First-principles data

Q: What does r²SCAN give for the (001) SiO2 surface (No. 136) (rutile-type structure, 16.0 Å slab, relaxed in the 1×1 cell, cut between atomic planes 1.33 Å apart, with Si and O outermost on both sides) (remark: may depend on the slab's thickness; may be a surface state)?
A: The depth of the highest filled level below the vacuum level is 6.85 eV.

Task: estimate the r²SCAN result for the (01-11) Al2O3 surface (No. 167) (corundum-type structure, 11.8 Å slab, relaxed in the 1×1 cell, a corrugated cut whose sides interlock by 0.44 Å, with O outermost on both sides) (remark: may depend on the slab's thickness; may be a surface state).
Answer: depth of the highest filled level below the vacuum level 6.29 eV